Crystal; Space group; Case; Theory; Remark; Result
1T-nickel ditelluride; P-3m1; -; PBE; -; "density of states within about 0.2 eV of the Fermi level 0.561 states/eV per atom; mean Fermi velocity 5.624 10⁵ m/s"
orthorhombic SrCuO2; -; -; PBE; -; density of states within about 0.2 eV of the Fermi level 0.177 states/eV per atom
fcc titanium; -; (001) facet, thickness t = 12.3 Å; PBE; -; density of states within about 0.2 eV of the Fermi level 2.128 states/eV per atom
Fe (elemental iron); Fm-3m; (111) facet, thickness t = 17.7 Å; PBE; doubtful; density of states within about 0.2 eV of the Fermi level 1.782 states/eV per atom
NbS2 (niobium disulphide); P63/mmc; free-standing 2D crystal, 2-layer slab; LDA (VWN); -; density of states within about 0.2 eV of the Fermi level 0.825 states/eV per atom
Ta (tantalum metal); -; thin film exposing the (001) face, t ≈ 13 Å, outermost Ta atoms replaced with Fe; PBEsol; -; "density of states within about 0.2 eV of the Fermi level 1.296 states/eV per atom; spin polarisation near the Fermi level -5.93 %; largest spin moment on one atom 1.841 μB"
Li-Cd-Pt-Sn compound LiCdPtSn; F-43m; (110) facet, thickness t = 9.2 Å; WC; -; density of states within about 0.2 eV of the Fermi level 0.332 states/eV per atom
Fe-Co compound Fe3Co2; Fmmm; (010) facet, thickness t = 7.9 Å; PBEsol; -; "density of states within about 0.2 eV of the Fermi level 1.143 states/eV per atom; spin polarisation near the Fermi level -52.04 %; largest spin moment on one atom 2.681 μB"
Au; I4/mmm; -; WC+SOC; -; "density of states within about 0.2 eV of the Fermi level 0.299 states/eV per atom; mean Fermi velocity 13.07 10⁵ m/s"
CrSi (chromium monosilicide); P63/mmc; (11-20) facet, thickness t = 8.3 Å; PBE; doubtful; "density of states within about 0.2 eV of the Fermi level 0.389 states/eV per atom; spin polarisation near the Fermi level -7.71 %"
Ru-Ir compound RuIr; R-3m; (11-20) facet, thickness t = 4.1 Å; revPBE; -; density of states within about 0.2 eV of the Fermi level 1.195 states/eV per atom
GaAl2; -; (001) film, about 9 Å thick ({111} on the underlying cubic axes), with Sn for the outermost Al; r2SCAN; -; density of states within about 0.2 eV of the Fermi level 0.489 states/eV per atom
δ′-niobium mononitride; -; (10-10) facet, thickness t = 5.2 Å; PBEsol; -; density of states within about 0.2 eV of the Fermi level 0.780 states/eV per atom
marcasite FeTe2; Pnnm; -; PBEsol; -; density of states within about 0.2 eV of the Fermi level 0.126 states/eV per atom
hexagonal tantalum disilicide; -; (0001) facet, thickness t = 4.4 Å; PBEsol; -; density of states within about 0.2 eV of the Fermi level 0.611 states/eV per atom
ordered Hf0.5Ti0.5Si; -; thin film exposing the (010) face, thickness ≈ 10 Å, indices referred to the ordered cell; PBE; -; density of states within about 0.2 eV of the Fermi level 0.708 states/eV per atom